First-principles data

When an O atom (bonded to 1 In, 1 Ga and 1 Zn; to 1 In, 1 Ga and 2 Zn without the defect; 2.58 Å from the defect) at an O vacancy holding one H (charge -1; as H on metal; the missing O was bonded to 3 In and 1 Zn; nearest metals In at 2.1 Å, Zn at 2.3 Å, In at 2.5 Å, In at 2.8 Å and Ga at 3.0 Å) in InGaZnO4 in the amorphous phase is calculated with HSE06 on r2SCAN geometries (remark: such values missed their lab check; a learned potential made the glass; it may ionize in a larger cell; metals trap two of the electrons, and in HSE06 such forms are almost never as stable as charge +1; includes a lasting rearrangement of the glass), the NQCC C_Q for ¹⁷O is 5.31 MHz.
We ran DD-PBE0 on HSE06 geometries on the complex formed by carbon substituting for oxygen and gallium substituting for silicon in alpha-quartz silicon dioxide (P3221) (charge -1, spin 1, about C1 symmetry, nucleus: O with 2 Si at 1.61 to 1.62 Å, 2.81 Å from the atom with the most spin) and found that its isotropic hyperfine interaction with the oxygen-17 nucleus is -9.74 MHz, its oxygen-17 anisotropic hyperfine constant b, defined by A∥ = a + 2b is -2.36 MHz, its ¹⁷O quadrupole coupling constant is -5.36 MHz and its site spin magnetisation (Voronoi-cell integration) is 0.032 electrons.
We ran PBEsol on (B, Ta) co-doped rutile TiO2 with 1 B and 1 Ta on Ti sites in 8 formula units (lowest arrangement found, stress-free, space group P1, the ideal rutile cell's axes a ≤ b) (remark: the same calculation in r2SCAN+rVV10 missed its lab check; the cell is polar, so this may be a frozen ferroelectric's response; undoped rutile TiO2 comes out much too soft) and found that its soft-mode frequency (E ∥ a) is 86 1/cm, its soft-mode wavenumber along b is 112 1/cm, its c-axis soft-mode frequency is 134 1/cm, its relative contribution of the soft mode to the lattice dielectric constant along a is 0.19, its fraction of the b-axis ionic permittivity due to the soft mode is 0.30 and its c-axis soft-mode contribution normalized to the c-axis ionic dielectric constant is 0.12.
We ran HISS on near-interfacial V_O in an amorphous Al2O3/In3GaZn2O8 bilayer, both layers amorphous (1.3 Å into the amorphous In3GaZn2O8 from interface 1, total charge 0, reaction: the O vacancy + H2 → 2 H on its cations) (remark: one path at one site in one model; an end point may not be fully relaxed; not checked against measurements) and found that its forward reaction barrier is 0.68 eV, its reverse barrier is 1.67 eV and its ΔE = E_final − E_initial is -0.99 eV.